{"compound": "GaAl2As3", "space_group": "P3m1, trigonal", "system": "neutral missing aluminum atom (site 2 of 2), 24-atom simulation cell, with respect to the elemental phases", "method": "GGA-PBEsol", "remark": "doubtful", "formation energy [eV]": 3.64}
{"compound": "Bi3SbSTe5", "space_group": "P1, triclinic", "system": "neutral missing bismuth atom (site 2 of 3), 30-atom simulation cell, with respect to the elemental phases", "method": "PBE+D3(BJ)", "formation energy [eV]": 1.93}
{"compound": "ordered Ge0.5Si2.5C", "space_group": "Pmm2, orthorhombic", "system": "neutral missing carbon atom (site 2 of 2), 32-atom simulation cell, with respect to the elemental phases", "method": "GGA-PBE", "formation energy [eV]": 1.54}
{"compound": "Rb2WCl6", "space_group": "Fm-3m", "system": "neutral W vacancy, 36-atom cell, from the pure elements", "method": "PET-OMAD-S (machine-learned potential)", "formation energy [eV]": 2.99}
{"compound": "ordered Ge1.5Si1.5N4", "space_group": "R-3m, rhombohedral", "system": "neutral missing nitrogen atom (next to 3 Ge and 1 Si), 28-atom simulation cell, with respect to the elemental phases", "method": "LAK", "remark": "doubtful: it includes the strain energy of another functional's geometry", "formation energy [eV]": 4.44}
{"compound": "wurtzite BP", "space_group": "P63mc", "system": "neutral B-on-P antisite, 36-atom cell, P-rich", "method": "rVV10", "remark": "doubtful: it includes the strain energy of another functional's geometry", "formation energy [eV]": 3.88}
{"compound": "Nb4VS8", "space_group": "P63/mmc", "system": "neutral S vacancy (4-fold site), 26-atom cell, from the pure elements", "method": "SevenNet-l3i5 (machine-learned potential)", "formation energy [eV]": 2.96}
{"compound": "MgPb3Se4", "space_group": "R-3m, rhombohedral", "system": "neutral native lead interstitial, 32-atom simulation cell, with respect to the elemental phases", "method": "rSCAN", "remark": "doubtful: it includes the strain energy of another functional's geometry", "formation energy [eV]": 3.12}
{"compound": "indium(III) nitride (InN)", "space_group": "I4/mmm, tetragonal", "system": "neutral hydrogen interstitial, In-rich chemical potentials, 32 atoms per supercell, biaxial ε_∥ = -0.75% in (001)", "method": "PET-OMAD-S (machine-learned potential)", "formation energy [eV]": 0.48}
{"compound": "Ta2NbN3", "space_group": "P-6, hexagonal", "system": "neutral niobium on the tantalum site (3-fold site), 36-atom simulation cell, with respect to the elemental phases", "method": "GGA-PBE", "formation energy [eV]": -0.03}
{"compound": "Ge13Si", "space_group": "R3m", "system": "neutral Ge vacancy (site 2 of 13), 42-atom cell, Ge-rich", "method": "r2SCAN meta-GGA", "remark": "doubtful", "formation energy [eV]": 2.77}
{"compound": "sodium iron trifluoride (NaFeF3)", "space_group": "Cmcm, orthorhombic", "system": "neutral hydrogen interstitial, 30-atom simulation cell, with respect to the elemental phases", "method": "GGA-PBE", "formation energy [eV]": 1.54}
{"compound": "CuPt-type In0.5Ga0.5As", "system": "neutral arsenic on the indium site, 28-atom simulation cell, with respect to the elemental phases", "method": "r2SCAN meta-GGA", "formation energy [eV]": 1.95}
{"compound": "RbLaS2", "space_group": "R-3m, rhombohedral", "system": "neutral missing sulfur atom, biaxially strained by -2% in the (0001) plane, supercell of 28 atoms, pure-element chemical potentials", "method": "SevenNet-0 (machine-learned potential)", "formation energy [eV]": 3.42}
{"compound": "manganese monosulfide (MnS)", "space_group": "R-3m, rhombohedral", "system": "neutral missing manganese atom, Mn-rich limit, 28-atom supercell", "method": "GGA-PBE", "remark": "doubtful", "formation energy [eV]": 0.78}
{"compound": "Sc3Ga2AlN6", "space_group": "Cm, monoclinic", "system": "neutral missing scandium atom (site 1 of 3), 36-atom simulation cell, with respect to the elemental phases", "method": "r2SCAN meta-GGA", "formation energy [eV]": 9.46}